## He + Sr system (two neutral atoms in free space), lowest electronic state found, unrestricted calculation
scalar-relativistic r2SCAN results
number of spin-up minus spin-down electrons with the atoms 1.3 Å apart: 0.00
number of spin-up minus spin-down electrons with the atoms 1.4 Å apart: 0.00
number of spin-up minus spin-down electrons with the atoms 1.5 Å apart: 0.00
number of spin-up minus spin-down electrons with the atoms 1.6 Å apart: 0.00
number of spin-up minus spin-down electrons with the atoms 1.8 Å apart: 0.00
number of spin-up minus spin-down electrons with the atoms 2 Å apart: 0.00

## wurtzite-type ZnO with magnesium substituted on 25% of the cation sites, no applied stress, one quasirandom Zn36Mg12O48 supercell, single-domain homogeneous reversal by way of the h-BN-type structure
HSE06 on r2SCAN+rVV10 geometries results
remark: not checked against measurements
activation barrier for ferroelectric switching: 84.4 meV per formula unit

## clean Mo(110) surface, reaction MoO2(acac)2 → MoO(acac)2* + O* (MoO2(acac)2 = bis(acetylacetonato)dioxomolybdenum) at a full inhibitor layer of acetic acid (bound by AcOH → C2H3O* + O* + ½ H2; 3.9 per nm²), cell footprint 1.54 nm², gas pressure set to 10 Pa
transition-state theory on rev-vdW-DF2//r2SCAN+rVV10 results
remark: not checked against measurements; with estimated vibrations
Arrhenius activation energy of the surface reaction starting from the adsorbed state at 250 °C: 0.55 eV
log10(k/s⁻¹) from the adsorbed state at 250 °C: 7.8
log10 of the forward rate per site in s⁻¹ at 250 °C, ignoring the reverse reaction: 4.1

## solid Ta(C2H6Te)Cl5 (C2H6Te has SMILES C[Te]C), molecular crystal, space group Cmc21, 2 formula units per primitive cell
rev-vdW-DF2 results
remark: this method missed its lab check on differences between like compounds; this functional's sublimation energies depend on the pseudopotentials
static-lattice sublimation energy: 108.2 kJ/mol
heat of sublimation at 298 K: 103.3 kJ/mol
negative of the intermolecular contribution to the lattice energy (−U_inter): 111.0 kJ/mol
intramolecular energy change on going from the crystal conformation to the relaxed gas-phase conformation: -2.8 kJ/mol

## underdense amorphous InGaZnO4 of density 4.75 g/cm³, In atom (neighbours O at 2.10, 2.12, 2.13, 2.14 and 2.30 Å; H at 2.18 Å; nearest metal Zn at 2.85 Å; 2.18 Å from the defect) at an O vacancy holding two H (charge +1; as H2; the missing O was bonded to 2 In, 1 Ga and 1 Zn; nearest metals Zn at 2.2 Å, Ga at 2.3 Å, In at 2.6 Å, In at 2.6 Å and Ga at 3.2 Å)
HSE06 on r2SCAN geometries results
remark: not checked against measurements; a learned potential made the glass; this method's Ga and In couplings were 30 to 70% too small in two measured radicals; the isotropic part lacks core polarization; this form is never the stable one in HSE06
isotropic hyperfine parameter a for In-115: 441 MHz
principal value of A(¹¹⁵In) with the smallest magnitude: 417 MHz
middle eigenvalue of the In-115 hyperfine matrix (ordered by magnitude): 419 MHz
¹¹⁵In A-tensor principal value (largest by absolute value): 488 MHz

## Pt1 Y2 in Pnma, no. 62, DFT-r2SCAN optimised structure, b_0 < a_0 < c_0
HSE06 + Boltzmann transport with a constant mean free path results
remark: the same calculation in r2SCAN missed its lab check; so anisotropic that a polycrystal's value can lie far from the mean
295 K ordinary Hall coeff. (low field, B along a, − for electrons, + for holes): -0.707 ×10⁻¹⁰ m³/C
ordinary Hall coefficient for B ∥ b and ω_cτ ≪ 1 at 295 K (R_H < 0 for electrons): -3.78 ×10⁻¹⁰ m³/C
R_H (ordinary, B → 0, B ∥ c, T = 295 K, negative if electron-like): 4.01 ×10⁻¹⁰ m³/C
low-field ordinary Hall constant at 295 K, averaged over field directions (positive if hole-like): -0.160 ×10⁻¹⁰ m³/C

## Hf1 O4 Zr1 in Pc, no. 7, Al dopant on a Hf site, polar orthorhombic phase, Hf and Zr in alternate (001) planes, charge +1, spin 1, about C1 symmetry, nucleus: Zr with 7 O at 2.04 to 2.29 Å, 3.8 Å from the atom with the most spin
HSE06 hybrid DFT results
remark: a lower, rearranged state exists; the isotropic part lacks core polarization
Zr-91 spin-dipolar hyperfine constant A_dip (A∥ = A_iso + 2A_dip): -0.20 MHz

## alpha-AlF3 in R-3c, Mo on Al's site
DD-RSH-CAM results
remark: less sure for a partly filled d or f shell; the host's gap may be too wide
E(+/2+) - E_VBM: 4.47 eV
E_CBM - E(+/2+): 11.04 eV
E(0/+) - E_VBM: 7.14 eV
E_CBM - E(0/+): 8.38 eV
E(-/0) - E_VBM: 12.90 eV
E_CBM - E(-/0): 2.62 eV

## gas-phase oxidative-addition pathway from Mo(CO)5 + Si2H6 to Mo(SiH3)2(CO)5
PW6B95-D3(BJ)//ωB97X-D3(BJ) results
remark: the same calculation in ωB97M-V missed its lab check on transition metals' reaction enthalpies; the bond is only partly broken in the product
enthalpy of reaction at 298 K: -63.9 kJ/mol

## amorphous mixed oxide of indium, gallium and zinc in the atomic proportions 2:1:1, O atom (neighbours Zn at 2.04 Å (which has 4 O), In at 2.18 Å (5 O), In at 2.20 Å (5 O), In at 2.25 Å (6 O)), pristine, quenched model 3
LAK ΔSCF on r2SCAN geometries results
remark: not checked against measurements; a learned potential made the glass
XPS chemical shift ΔE_b of the O 1s level relative to its mean in the defect-free film: 0.14 eV

## the reaction 11 Al(CH3CH(CH2)CH3)3(g) + 2 Rh(C2H4)2Cp(g) → Rh2Al9(s) + 2 AlCp(g) + 33 CH3C(CH2)CH3(g) + 4 C2H4(g) + 33/2 H2(g)
ωB97M-V with measured sublimation enthalpies and rev-vdW-DF2's formation energy of the solid results
remark: this method missed its lab check
heat of reaction at 298 K (ΔH): 18.14 eV

## alpha-quartz SiO2, S dopant on an O site complexed with a S dopant on an O site, charge +2, atom: S with 1 S at 2.13 Å and 2 Si at 2.21 to 2.32 Å, part of the defect
r2SCAN ΔSCF results
remark: such values missed their lab check, which had only other elements
S 2p BE shift due to initial-state effects, relative to the S-on-O defect at q = 0: 4.78 eV